Calculated properties

Pd5B2 on Ge(110); DFT (r2SCAN); interface energy per unit area 0.25 J/m2
PdSi on Si(001), with segregated Ge; DFT (r2SCAN); interface energy per unit area 1.02 J/m2
AlAs(001) contacted by Nb; DFT (r2SCAN); interface energy per unit area 0.63 J/m2
HfN on GaAs(001); DFT (r2SCAN); interface energy per unit area 0.98 J/m2
AlGaSb$_{2}$(001) contacted by NiSi; DFT (r2SCAN); interface energy per unit area 1.18 J/m2
InGaP$_{2}$(110) contacted by LaB$_{6}$; DFT (r2SCAN); interface energy per unit area 0.83 J/m2
Cd$_{2}$SeTe(001) contacted by Sm; DFT (r2SCAN); interface energy per unit area -3.02 J/m2
Ho on CdTe(001); DFT (r2SCAN); interface energy per unit area -1.67 J/m2
Si(001) contacted by ZrSi$_{2}$, with segregated As; DFT (r2SCAN); interface energy per unit area 0.87 J/m2
GaP(110) contacted by Cd; DFT (r2SCAN); interface energy per unit area 0.72 J/m2
AlGaAs$_{2}$(001) contacted by NiGa; DFT (r2SCAN); interface energy per unit area 1.01 J/m2
TiH2 on GaN(0001); DFT (r2SCAN); interface energy per unit area -0.78 J/m2